Relaxed structures from a DFT study of As on Ga's site near the interface of Al2O3 on cation-terminated In0.5Ga0.5As(001)

They can include metastable forms and reference structures, such as a clean host or a free molecule. Learned potentials proposed many of the starting structures, and made any amorphous part.

A periodic cell (Al58As49Ga27H2In28O98), relaxed in r2SCAN:
262
Lattice="11.849 0 0 0 11.7451 0 0.4268 0.5867 31.418" pbc="T T T"
In 6.548 5.635 0.016
In 0.479 0.119 0.057
Ga 9.118 3.144 0.099
O 7.909 10.615 0.124
Ga 2.681 3.32 0.233
In 11.456 6.622 0.269
In 6.161 0.078 0.451
Ga 9.009 9.299 0.842
Ga 2.935 9.185 0.862
As 4.407 4.752 1.513
As 7.675 1.826 1.661
As 10.286 4.728 1.657
As 7.568 7.489 1.727
As 1.708 1.678 1.819
As 1.575 7.481 1.832
As 10.579 10.796 1.894
As 4.455 10.647 2.004
In 0.086 3.237 3.111
In 5.952 3.286 3.077
Ga 9.053 0.389 3.227
Ga 3.136 6.098 3.187
Ga 8.917 6.106 3.229
In 6.044 8.982 3.27
In 0.121 9.133 3.323
Ga 3.04 0.37 3.389
As 1.724 4.648 4.633
As 7.67 10.562 4.622
As 4.491 1.817 4.719
As 10.349 1.867 4.71
As 7.551 4.67 4.673
As 4.381 7.612 4.716
As 10.334 7.59 4.677
As 1.728 10.571 4.794
In 6.071 0.267 6.13
In 0.138 6.145 6.117
Ga 9.004 9.107 6.124
In 11.928 0.336 6.162
Ga 3.071 3.235 6.165
Ga 8.967 3.291 6.151
In 5.998 6.148 6.171
Ga 3.097 9.112 6.212
As 1.708 1.773 7.639
As 7.61 1.818 7.586
As 10.364 4.716 7.626
As 1.748 7.598 7.609
As 7.616 7.647 7.599
As 10.346 10.57 7.609
As 4.414 4.685 7.656
As 4.474 10.577 7.655
Ga 8.977 0.372 9.011
In 0.143 9.074 9.03
Ga 3.071 0.291 9.101
In 6.023 3.234 9.127
In 11.943 3.228 9.116
Ga 3.075 6.152 9.124
Ga 8.941 6.157 9.064
In 6 9.027 9.124
As 10.393 7.575 10.531
As 1.679 10.574 10.548
As 7.568 10.674 10.473
As 10.363 1.734 10.581
As 4.424 1.756 10.582
As 1.654 4.741 10.583
As 7.611 4.73 10.583
As 4.458 7.549 10.633
As 9.777 9.893 11.214
Ga 3.055 3.272 12.004
Ga 9.014 3.257 11.997
Ga 3.033 9.067 11.958
In 6.021 0.33 12.11
In 11.993 0.311 12.119
In 11.93 6.137 12.176
In 6.152 6.22 12.219
As 4.427 10.462 13.403
As 1.714 1.859 13.511
As 7.631 1.857 13.496
As 4.435 4.684 13.493
As 7.859 7.669 13.544
As 10.325 10.511 13.543
As 10.329 4.636 13.596
As 1.695 7.66 13.557
Ga 3.088 11.996 14.758
Ga 8.922 0.315 14.916
In 6.068 9.018 14.862
In 5.945 3.202 15.035
Ga 3.065 6.12 14.955
In 11.932 3.216 15.123
Ga 8.891 6.058 15.077
In 11.793 8.902 15.098
As 1.571 10.694 16.184
As 4.49 1.457 16.347
As 7.426 10.742 16.306
As 4.492 7.574 16.392
As 10.364 1.565 16.494
As 1.764 4.718 16.5
As 7.619 4.505 16.583
As 10.335 7.387 16.705
Ga 2.882 9.061 17.399
Ga 8.757 9.116 17.503
Ga 3.067 2.913 17.628
In 6.403 6.445 17.802
In 0.426 0.477 18.022
Ga 8.87 2.803 18.012
O 1.517 8.006 18.15
In 6.087 0.385 18.286
In 0.47 6.196 18.309
O 7.375 8.164 18.393
O 1.617 2.123 18.581
O 7.856 1.477 18.936
O 4.339 3.332 18.942
H 9.682 3.658 19.021
O 2.804 10.037 19.078
O 8.749 10.168 19.129
O 3.384 6.025 19.51
O 4.339 0.702 19.601
Al 1.357 8.988 19.587
O 5.726 10.246 19.676
O 0.74 4.63 19.764
Al 4.592 4.839 19.784
O 6.082 5.831 19.8
Al 7.224 9.298 19.761
O 11.507 9.34 19.836
O 11.672 11.766 19.955
Al 1.165 2.96 20.068
Al 10.2 10.647 20.128
Al 4.042 10.788 20.139
O 11.81 6.967 20.478
Al 4.39 2.247 20.574
Al 8.032 1.474 20.753
O 11.485 2.504 20.821
O 6.293 2.205 20.9
O 2.287 8.326 20.943
Al 3.12 6.818 20.993
O 9.596 0.495 21.12
O 2.616 2.933 21.085
Al 0.485 5.518 21.25
O 7.216 8.215 21.2
Al 11.025 8.348 21.34
O 4.772 4.026 21.373
Al 6.221 6.717 21.363
O 9.612 9.552 21.421
O 8.587 3.1 21.501
Al 11.447 0.848 21.633
O 3.211 10.62 21.797
Al 10.317 3.288 21.942
Al 6.73 3.693 21.908
O 7.365 11.925 21.923
O 2.15 5.665 21.993
O 4.573 6.934 21.988
O 4.324 1.202 22.173
O 10.984 4.911 22.232
O 1.272 0.924 22.387
Al 3.095 4.08 22.433
O 6.952 5.442 22.361
O 9.917 7.395 22.472
Al 8.515 8.559 22.499
O 0.361 9.056 22.523
Al 2.179 9.25 22.467
Al 6.006 1.092 22.609
Al 9.002 11.492 22.809
Al 2.895 12.105 22.819
O 10.886 11.447 23.036
O 11.034 2.321 23.25
O 6.541 2.701 23.36
Al 10.306 6.031 23.488
O 1.631 3.747 23.606
O 2.903 8.1 23.634
O 4.184 4.75 23.696
O 8.571 9.967 23.676
Al 1.066 2.06 23.79
Al 3.83 6.559 23.799
O 7.626 7.688 23.835
Al 11.831 10.227 23.819
O 8.855 1.171 23.95
Al 7.301 5.987 24.045
O 1.816 10.335 24.069
O 8.977 5.176 24.24
O 6.189 0.462 24.377
O 2.822 1.286 24.359
O 11.78 6.36 24.439
Al 7.35 1.78 24.604
Al 1.21 5.106 24.728
O 5.303 6.806 24.735
Al 10.337 1.673 24.894
Al 8.196 8.938 25.1
Al 2.425 8.981 25.097
O 12.116 1.448 25.233
Al 5.064 4.652 25.24
O 11.044 9.552 25.237
O 6.825 4.785 25.252
O 2.656 5.939 25.254
O 6.374 9.541 25.393
O 9.494 7.562 25.556
Al 8.561 4.138 25.71
Al 11.426 7.767 25.704
O 10.259 3.352 25.782
Al 3.718 1.459 25.881
Al 5.417 8.155 25.894
Al 6.098 11.222 25.851
O 4.652 3.024 25.964
O 7.85 2.518 26.073
O 1.268 8.312 26.215
O 3.75 8.755 26.219
O 9.772 0.492 26.267
O 1.059 4.3 26.309
O 4.594 11.799 26.542
O 8.611 9.696 26.698
Al 10.307 10.502 26.698
Al 0.764 1.044 26.84
O 4.558 5.356 26.908
Al 2.644 5.102 27.02
O 2.419 1.487 27.123
Al 11.442 3.661 27.088
Al 9.398 6.645 27.058
O 11.162 6.561 27.051
O 6.592 7.468 27.084
O 12.12 11.171 27.063
O 6.969 12.045 27.204
O 8.75 5.033 27.258
Al 8.483 1.267 27.362
Al 2.62 8.093 27.599
Al 4.884 3.658 27.735
O 11.573 2.065 27.87
O 1.941 6.448 27.985
Al 7.647 8.831 28.036
Al 5.621 6.326 28.129
O 3.13 3.806 28.209
O 10.838 9.448 28.21
Al 12.13 6.201 28.449
O 4.185 7.557 28.412
O 6.073 9.708 28.443
Al 5.436 12.097 28.353
O 4.94 2.086 28.468
O 8.835 2.653 28.543
O 6.295 4.606 28.477
O 8.882 7.458 28.469
Al 12.225 10.415 28.623
Al 8.04 4.209 28.722
O 11.768 4.491 28.686
O 1.974 9.521 28.694
Al 3.106 1.95 28.755
O 9.256 12.037 28.809
O 3.732 11.898 29.147
Al 10.566 1.416 29.223
Al 5.209 8.562 29.433
Al 10.009 8.472 29.46
O 8.45 9.493 29.528
O 6.204 7.111 29.746
O 11.447 7.178 29.68
O 11.761 11.774 29.721
Al 3.039 10.471 29.764
Al 8.094 11.154 29.784
O 6.538 12.023 29.831
O 1.744 2.131 29.917
Al 0.658 3.535 30.017
O 8.348 4.747 30.434
O 10.911 2.678 30.571
O 4.195 9.38 30.588
H 4.152 3.269 30.682
O 1.507 4.656 31.062
O 10.493 8.831 31.173
O 2.154 10.783 31.251

A periodic cell (Al58As49Ga27H2In28O98), relaxed in r2SCAN:
262
Lattice="11.849 0 0 0 11.7451 0 0.4268 0.5867 31.418" pbc="T T T"
In 6.537 5.641 0.021
In 0.471 0.119 0.063
Ga 9.106 3.143 0.101
O 7.89 10.609 0.13
Ga 2.673 3.322 0.242
In 11.44 6.618 0.274
In 6.144 0.075 0.453
Ga 2.924 9.183 0.862
Ga 8.986 9.289 0.852
As 4.391 4.76 1.514
As 7.656 1.826 1.658
As 10.267 4.726 1.658
As 7.539 7.489 1.745
As 1.688 1.682 1.825
As 1.558 7.483 1.829
As 10.558 10.795 1.888
As 4.434 10.65 2.006
In 0.06 3.236 3.12
In 5.934 3.29 3.076
Ga 9.027 0.382 3.226
Ga 3.115 6.101 3.19
Ga 8.896 6.098 3.235
In 6.01 8.986 3.29
In 0.098 9.134 3.318
Ga 3.015 0.368 3.394
As 1.699 4.656 4.633
As 7.649 10.558 4.631
As 4.468 1.822 4.711
As 10.318 1.862 4.709
As 7.53 4.666 4.682
As 4.334 7.618 4.732
As 10.311 7.59 4.669
As 1.697 10.568 4.796
In 6.039 0.27 6.129
In 0.109 6.152 6.115
Ga 8.979 9.085 6.134
In 11.887 0.323 6.16
Ga 3.047 3.238 6.155
Ga 8.928 3.263 6.165
In 5.987 6.174 6.165
Ga 3.034 9.105 6.242
As 1.67 1.775 7.616
As 7.592 1.78 7.61
As 4.391 4.709 7.628
As 10.335 4.713 7.613
As 7.564 7.681 7.619
As 4.436 10.575 7.641
As 10.281 10.594 7.613
As 1.641 7.629 7.664
Ga 8.912 6.165 9.028
Ga 3.047 0.303 9.064
Ga 8.85 0.266 9.104
In 5.984 3.227 9.082
In 11.914 3.224 9.099
Ga 3.059 6.179 9.09
In 11.881 9.154 9.09
In 6.096 9.24 9.178
As 10.316 1.73 10.54
As 1.719 4.678 10.534
As 7.629 4.686 10.541
As 10.376 7.517 10.543
As 4.454 7.639 10.528
As 1.684 10.561 10.543
As 4.415 1.741 10.552
As 7.812 10.481 10.67
In 6.131 0.267 11.88
In 11.927 0.272 12.005
Ga 3.056 3.213 11.987
Ga 9.013 3.231 12.02
In 6.034 6.149 11.999
Ga 3.029 9.038 11.976
In 0.163 6.078 12.08
As 9.794 8.23 12.863
As 4.428 10.554 13.297
As 1.653 1.81 13.47
As 7.587 1.834 13.453
As 4.428 4.672 13.476
As 10.372 4.635 13.564
As 1.682 7.653 13.552
As 10.315 10.541 13.556
As 7.604 7.484 13.7
Ga 3.102 0.283 14.716
Ga 8.908 0.355 14.892
Ga 3.069 6.131 14.921
In 5.968 9.219 14.892
In 5.962 3.2 14.999
In 11.95 3.207 15.109
In 11.854 9.009 15.123
Ga 9.013 5.973 15.164
As 1.675 10.72 16.22
As 4.504 1.475 16.326
As 7.473 10.769 16.332
As 4.531 7.567 16.36
As 10.381 1.56 16.484
As 1.789 4.718 16.481
As 7.624 4.481 16.593
As 10.4 7.424 16.706
Ga 2.942 9.056 17.418
Ga 8.785 9.108 17.508
Ga 3.083 2.917 17.624
In 6.433 6.448 17.8
In 0.452 0.479 18.02
Ga 8.899 2.791 18.017
O 1.554 8.012 18.146
In 6.089 0.404 18.288
In 0.524 6.194 18.31
O 7.392 8.172 18.389
O 1.631 2.134 18.578
O 7.87 1.477 18.935
O 4.353 3.338 18.939
H 9.702 3.662 19.017
O 2.845 10.024 19.096
O 8.773 10.171 19.121
O 3.389 6.031 19.507
O 4.349 0.709 19.6
Al 1.382 8.992 19.587
O 5.753 10.262 19.676
O 0.755 4.631 19.765
Al 4.599 4.845 19.783
O 6.088 5.842 19.793
Al 7.246 9.308 19.76
O 11.532 9.346 19.832
O 11.686 11.775 19.952
Al 1.178 2.961 20.069
Al 10.221 10.651 20.127
Al 4.068 10.795 20.153
O 11.826 6.968 20.471
Al 4.401 2.254 20.576
Al 8.042 1.476 20.753
O 11.496 2.51 20.82
O 6.303 2.21 20.896
O 2.295 8.325 20.949
Al 3.13 6.82 20.996
O 9.607 0.497 21.118
O 2.628 2.935 21.086
O 7.229 8.219 21.193
Al 0.493 5.52 21.251
Al 11.041 8.348 21.335
O 4.782 4.031 21.371
Al 6.231 6.723 21.361
O 9.626 9.548 21.409
O 8.598 3.103 21.498
Al 11.457 0.854 21.636
O 3.228 10.622 21.803
Al 10.327 3.292 21.942
Al 6.741 3.695 21.907
O 7.375 11.929 21.921
O 2.159 5.666 21.992
O 4.583 6.937 21.985
O 4.335 1.204 22.171
O 10.992 4.915 22.232
O 1.283 0.927 22.387
Al 3.102 4.082 22.436
O 6.96 5.445 22.356
O 9.931 7.397 22.467
Al 8.53 8.559 22.493
O 0.371 9.058 22.523
Al 2.189 9.253 22.47
Al 6.015 1.093 22.611
Al 9.012 11.498 22.809
Al 2.906 12.108 22.822
O 10.895 11.447 23.032
O 11.043 2.32 23.247
O 6.551 2.702 23.358
Al 10.311 6.034 23.489
O 1.637 3.75 23.605
O 2.913 8.103 23.635
O 4.192 4.752 23.695
O 8.582 9.968 23.667
Al 1.076 2.062 23.793
Al 3.837 6.561 23.803
O 7.636 7.691 23.827
Al 11.838 10.228 23.819
O 8.864 1.173 23.949
Al 7.302 5.993 24.044
O 1.824 10.338 24.068
O 8.981 5.179 24.237
O 6.197 0.463 24.375
O 2.829 1.291 24.358
O 11.785 6.363 24.438
Al 7.358 1.782 24.604
Al 1.214 5.108 24.728
O 5.314 6.811 24.73
Al 10.343 1.678 24.898
Al 8.201 8.941 25.094
Al 2.432 8.984 25.098
O 12.121 1.449 25.233
Al 5.069 4.649 25.242
O 6.829 4.786 25.248
O 11.048 9.555 25.236
O 2.662 5.942 25.25
O 6.379 9.544 25.386
O 9.499 7.564 25.552
Al 8.565 4.142 25.709
Al 11.431 7.77 25.704
O 10.266 3.358 25.779
Al 3.721 1.462 25.885
Al 5.422 8.159 25.892
Al 6.102 11.224 25.851
O 4.658 3.024 25.965
O 7.856 2.522 26.071
O 1.272 8.315 26.213
O 3.756 8.756 26.218
O 9.774 0.497 26.27
O 1.064 4.302 26.309
O 4.596 11.799 26.538
O 8.613 9.7 26.692
Al 10.309 10.505 26.698
Al 0.766 1.047 26.843
O 4.561 5.359 26.904
Al 2.647 5.106 27.021
O 2.42 1.491 27.124
Al 11.445 3.666 27.09
O 11.165 6.566 27.052
Al 9.401 6.651 27.056
O 6.594 7.472 27.081
O 12.122 11.173 27.063
O 6.97 12.05 27.202
O 8.751 5.039 27.256
Al 8.484 1.273 27.366
Al 2.623 8.095 27.6
Al 4.886 3.661 27.737
O 11.572 2.068 27.869
O 1.941 6.452 27.983
Al 7.646 8.837 28.032
Al 5.622 6.332 28.129
O 3.132 3.81 28.209
O 10.837 9.453 28.211
O 4.186 7.558 28.411
O 6.067 9.712 28.433
Al 5.436 12.098 28.353
O 4.939 2.087 28.466
O 8.829 2.662 28.54
O 6.294 4.612 28.476
Al 12.131 6.206 28.452
O 8.881 7.464 28.465
Al 12.227 10.416 28.623
Al 8.039 4.217 28.723
O 11.769 4.495 28.686
O 1.976 9.523 28.69
Al 3.105 1.954 28.759
O 9.254 12.045 28.815
O 3.73 11.9 29.144
Al 10.571 1.416 29.227
Al 5.209 8.567 29.432
Al 10.004 8.477 29.462
O 8.446 9.501 29.52
O 6.206 7.118 29.744
O 11.449 7.188 29.679
O 11.762 11.775 29.719
Al 3.038 10.474 29.764
Al 8.091 11.16 29.789
O 6.534 12.025 29.829
O 1.739 2.134 29.915
Al 0.654 3.538 30.022
O 8.342 4.754 30.434
O 10.906 2.68 30.57
O 4.194 9.383 30.587
H 4.142 3.26 30.693
O 1.502 4.659 31.063
O 10.466 8.82 31.181
O 2.147 10.784 31.247

A periodic cell (Al58As49Ga27H2In28O98, charge +1, net moment 1 μB), relaxed in r2SCAN:
262
Lattice="11.849 0 0 0 11.7451 0 0.4268 0.5867 31.418" pbc="T T T"
In 0.478 0.123 0.049
In 6.545 5.639 0.011
Ga 9.114 3.146 0.096
O 7.899 10.614 0.126
Ga 2.673 3.323 0.229
In 11.453 6.621 0.267
In 6.154 0.08 0.447
Ga 8.998 9.296 0.841
Ga 2.932 9.186 0.857
As 4.4 4.759 1.511
As 7.668 1.829 1.658
As 10.278 4.731 1.657
As 7.554 7.489 1.735
As 1.702 1.681 1.82
As 1.57 7.484 1.831
As 10.57 10.801 1.883
As 4.447 10.651 2.003
In 0.078 3.243 3.105
In 5.946 3.292 3.067
Ga 9.045 0.391 3.217
Ga 3.132 6.103 3.183
Ga 8.908 6.102 3.227
In 6.025 8.983 3.271
In 0.109 9.138 3.307
Ga 3.034 0.372 3.385
As 1.715 4.657 4.631
As 7.662 10.562 4.619
As 4.486 1.826 4.714
As 10.336 1.872 4.707
As 7.543 4.666 4.68
As 4.36 7.618 4.73
As 10.323 7.597 4.669
As 1.715 10.572 4.786
In 6.064 0.272 6.114
In 11.923 0.345 6.14
Ga 3.066 3.244 6.149
In 0.126 6.155 6.103
Ga 8.987 9.1 6.114
Ga 8.95 3.277 6.158
In 6 6.163 6.161
Ga 3.054 9.108 6.219
As 1.697 1.783 7.623
As 7.61 1.785 7.612
As 4.406 4.704 7.641
As 10.355 4.723 7.618
As 1.677 7.622 7.645
As 7.611 7.658 7.614
As 4.449 10.589 7.63
As 10.335 10.582 7.594
Ga 9.016 0.35 9.031
Ga 3.067 0.311 9.07
In 6.013 3.24 9.095
In 11.944 3.245 9.093
Ga 3.054 6.165 9.094
Ga 8.964 6.177 9.057
In 6.006 9.095 9.1
In 11.935 9.141 9.067
As 1.693 10.579 10.537
As 7.59 10.678 10.489
As 4.407 1.779 10.558
As 10.357 1.76 10.568
As 1.669 4.737 10.566
As 7.633 4.72 10.555
As 4.436 7.597 10.578
As 10.399 7.589 10.572
In 11.952 0.278 12.028
In 6.028 0.363 12.041
Ga 3.026 3.251 11.99
Ga 9 3.255 12.012
As 8.912 9.041 12.031
Ga 3.02 9.062 11.967
In 6.045 6.145 12.074
In 11.969 6.141 12.144
As 4.409 10.521 13.353
As 1.657 1.826 13.48
As 7.635 1.843 13.492
As 4.418 4.66 13.499
As 10.339 10.479 13.507
As 10.366 4.641 13.572
As 1.697 7.665 13.564
As 7.639 7.519 13.697
Ga 3.077 0.281 14.744
Ga 8.957 0.306 14.891
Ga 3.068 6.127 14.95
In 5.972 9.171 14.93
In 5.965 3.198 15.034
In 11.942 3.207 15.124
In 11.821 8.941 15.108
Ga 9.057 6.012 15.158
As 1.599 10.715 16.194
As 4.497 1.463 16.34
As 7.467 10.776 16.321
As 4.502 7.57 16.397
As 10.377 1.556 16.488
As 1.78 4.712 16.491
As 7.639 4.521 16.574
As 10.392 7.424 16.736
Ga 2.903 9.079 17.409
Ga 8.771 9.123 17.512
Ga 3.077 2.909 17.638
In 6.426 6.454 17.812
In 0.44 0.478 18.04
Ga 8.89 2.79 18.015
O 1.529 8.029 18.142
In 6.085 0.404 18.309
In 0.566 6.186 18.348
O 7.382 8.182 18.39
O 1.621 2.131 18.583
O 7.863 1.482 18.934
O 4.347 3.345 18.938
H 9.698 3.669 19.003
O 2.817 10.051 19.079
O 8.758 10.183 19.121
O 3.359 6.029 19.509
O 4.337 0.718 19.597
Al 1.364 9.005 19.589
O 5.739 10.271 19.665
O 0.749 4.623 19.783
Al 4.58 4.851 19.789
O 6.067 5.849 19.792
Al 7.234 9.314 19.767
O 11.51 9.342 19.824
O 11.682 11.77 19.964
Al 1.17 2.952 20.083
Al 10.207 10.654 20.135
Al 4.049 10.804 20.148
O 11.831 6.966 20.472
Al 4.397 2.257 20.585
Al 8.035 1.479 20.759
O 11.482 2.507 20.819
O 6.297 2.213 20.893
O 2.293 8.337 20.938
Al 3.116 6.824 21.002
O 9.598 0.496 21.118
O 2.625 2.933 21.09
O 7.215 8.223 21.194
Al 0.486 5.517 21.268
Al 11.03 8.346 21.334
O 4.773 4.033 21.372
Al 6.221 6.725 21.367
O 9.612 9.544 21.407
O 8.59 3.104 21.497
Al 11.446 0.858 21.65
O 3.217 10.625 21.795
Al 10.318 3.293 21.947
Al 6.735 3.696 21.911
O 7.365 11.928 21.92
O 2.152 5.669 22
O 4.572 6.935 21.983
O 4.33 1.199 22.172
O 10.982 4.914 22.239
O 1.277 0.929 22.388
Al 3.095 4.083 22.442
O 6.951 5.446 22.356
O 9.923 7.395 22.463
Al 8.522 8.558 22.495
O 0.365 9.06 22.514
Al 2.182 9.255 22.468
Al 6.008 1.088 22.619
Al 9.002 11.498 22.815
Al 2.898 12.107 22.824
O 10.885 11.443 23.032
O 11.036 2.312 23.243
O 6.543 2.699 23.358
Al 10.3 6.039 23.496
O 1.629 3.751 23.605
O 2.906 8.102 23.63
O 4.188 4.75 23.699
O 8.576 9.967 23.669
Al 1.074 2.061 23.797
Al 3.831 6.56 23.809
O 7.631 7.69 23.827
Al 11.832 10.226 23.817
O 8.855 1.176 23.95
Al 7.288 5.994 24.048
O 1.82 10.338 24.062
O 8.97 5.179 24.237
O 6.192 0.463 24.38
O 2.825 1.291 24.36
O 11.781 6.365 24.437
Al 7.35 1.783 24.61
Al 1.209 5.111 24.73
O 5.315 6.811 24.725
Al 10.337 1.677 24.899
Al 8.198 8.94 25.096
Al 2.429 8.984 25.096
O 12.116 1.45 25.234
Al 5.065 4.638 25.243
O 6.823 4.781 25.25
O 11.045 9.554 25.235
O 2.658 5.944 25.251
O 6.378 9.543 25.388
O 9.497 7.561 25.549
Al 8.561 4.142 25.709
Al 11.429 7.771 25.704
O 10.262 3.357 25.776
Al 3.717 1.457 25.886
Al 5.422 8.157 25.89
Al 6.099 11.221 25.855
O 4.655 3.017 25.968
O 7.853 2.522 26.077
O 1.271 8.316 26.212
O 3.754 8.754 26.215
O 9.771 0.496 26.268
O 1.061 4.303 26.309
O 4.593 11.796 26.543
O 8.613 9.697 26.695
Al 10.307 10.505 26.698
Al 0.762 1.047 26.843
O 4.559 5.355 26.903
Al 2.646 5.104 27.022
O 2.417 1.488 27.125
Al 11.441 3.666 27.087
Al 9.399 6.649 27.055
O 11.163 6.566 27.05
O 6.594 7.47 27.08
O 12.117 11.173 27.062
O 6.968 12.048 27.204
O 8.751 5.036 27.256
Al 8.482 1.269 27.365
Al 2.622 8.095 27.597
Al 4.885 3.659 27.739
O 11.572 2.071 27.871
O 1.941 6.451 27.983
Al 7.648 8.833 28.034
Al 5.622 6.329 28.126
O 3.13 3.808 28.211
O 10.837 9.45 28.212
Al 12.13 6.206 28.448
O 4.186 7.558 28.409
O 6.073 9.711 28.439
Al 5.433 12.098 28.353
O 4.938 2.087 28.473
O 8.84 2.657 28.546
O 6.295 4.609 28.477
O 8.882 7.46 28.466
Al 12.225 10.417 28.622
Al 8.041 4.213 28.72
O 11.767 4.496 28.685
O 1.973 9.522 28.691
Al 3.104 1.952 28.757
O 9.253 12.039 28.811
O 3.728 11.9 29.148
Al 10.559 1.423 29.222
Al 5.209 8.566 29.43
Al 10.007 8.473 29.46
O 8.448 9.494 29.528
O 6.205 7.115 29.743
O 11.449 7.183 29.68
O 11.76 11.779 29.718
Al 3.037 10.472 29.762
Al 8.09 11.155 29.784
O 6.535 12.024 29.831
O 1.745 2.139 29.922
Al 0.654 3.54 30.016
O 8.345 4.751 30.435
O 10.908 2.683 30.573
O 4.194 9.381 30.587
H 4.155 3.276 30.687
O 1.499 4.66 31.067
O 10.481 8.823 31.18
O 2.15 10.784 31.25
